Computed values

GePb3Se4 in No. 221 by QSGW → minimum vertical gap Eg,dir in qsGW 0.28 eV
Al4Cu8Er in No. 139 by r²SCAN → bulk elastic modulus 132 GPa
tetragonal γ-AlLiO2(100) by r²SCAN → E_vac − E_VBM 5.71 eV
LaIn2Te4 in R-3m by rev-vdW-DF2 → density 5.45 g/cm3, E_hull (compound itself excluded from the hull) 137 meV atom⁻¹, N(EF) 0.48 per eV per atom
Cs3Au in C2/m by r²SCAN → atomic volume 80.4 Å³/atom
CuAu-ordered In0.5Ga0.5P in No. 115, Sb replacing P by the study of a defect (r2SCAN, against HSE06's band edges) → defect formation energy (DFE) with EF at the center of the band gap, under defect-favoring growth conditions 0.60 eV
MgSiTe4Tl2 in No. 121 by r²SCAN → modulus of elasticity in shear 12 GPa, tensile modulus 30 GPa
OSiSr3(100) in No. 62 by r²SCAN (remark: on (100), C next to Sr, H to O) → dissociative chemisorption energy of CH4 with fragments on neighbouring sites at the r²SCAN level 0.53 eV
In2Pt5 in No. 66 by r²SCAN → formation enthalpy -0.42 eV per atom
olivine-type Al2BeO4 by HSE06 → HSE06 Fermi surface complexity factor for electrons 1, effective mass m* of electrons along the axis of smallest mass from the HSE06 hybrid functional 0.41 m0, me* (HSE06, heaviest direction) 0.46 m0, min[E_CB2(k) − E_CB1(k)] for k near the CBM (HSE06) 1.72 eV, assured n-type complexity factor calculated with the HSE06 hybrid functional 1, assured electron density-of-states effective mass (HSE06) 0.43 m0
B2LuO6Sc(10-14) in No. 148, slab: large by the study of adsorption in HSE06 (starting from r2SCAN's structures) → H2O adsorption energy (HSE06) -1.22 eV
Ga3Hf3Nb2 in No. 193 by r²SCAN → bulk elastic modulus 147 GPa
Ag3F6Pd in No. 14 by HSE06 → theoretical minimum direct band gap 1.83 eV
Y2In3 in P4/mbm, (201) surface by r²SCAN → work function 3.98 eV
C5Y4 in No. 10 by r²SCAN → density 4.77 g/cm3, E_hull (compound itself excluded from the hull) -2 meV atom⁻¹, cohesive energy (E_coh) 6.53 eV per atom, N(EF) 0.28 per eV per atom
SnSi2As3 in C2/m by optB86b-vdW → total magnetic moment per atom 0.00 μB per atom
InSbSe in No. 164, neutral In monovacancy, at the In-rich extreme by r2SCAN+rVV10 → formation energy E_f 1.23 eV
IrZn3 in No. 139 by r²SCAN → bulk elastic modulus 168 GPa
B19 MoIr in Pmma, (001) surface by r²SCAN → surface energy 2.62 J/m^2
Ta2NbRh3 in Pmma, (311) surface by r²SCAN (remark: perhaps lowered by a distortion) → surface energy 2.37 J/m^2
Bi2CoY6 in No. 189, spin polarization neglected by r²SCAN → formation enthalpy -0.51 eV per atom
Al3Ni5(001) in No. 65, spin polarization neglected by r²SCAN → surface energy 2.31 J/m^2
KHgBr3 in C2/c by r2SCAN+rVV10 → total magnetic moment per atom 0.00 μB per atom
Ag2HgSe2SiTe2 in No. 5, Sb replacing Te by the study of a defect (r2SCAN+rVV10, along one configuration coordinate) → total Huang-Rhys (HR) factor of the defect centre 8.1, room-temperature spectral width of the acceptor emission 0.22 eV